Calculated properties

Tc2Al5 (space group C2/m, No. 12) / the RPA on formation and cohesion (on PBEsol's orbitals) / RPA energy of formation ΔEf -0.47 eV/atom / cohesive energy E_coh from ACFDT-RPA 4.71 eV/atom
LiLa2NTe2 (space group Ibam, No. 72) / GGA-PBE / volumetric mass density 5.14 g cm⁻³ / signed distance to the hull of all other phases (positive above) 34 meV per atom / cohesive energy (E_coh) 4.82 eV/atom
Cs3Ag3F13 (space group P1, No. 1) / r2SCAN meta-GGA / net magnetization 0.00 μB per atom
NbV2Cl7 (space group C2/m, No. 12) / r2SCAN+U+rVV10 / largest atomic magnetic moment 2.45 μ_B / saturation magnetisation μ_0M_s 0.00 T / E(lowest non-FM order) − E(FM) -50.1 meV per magnetic atom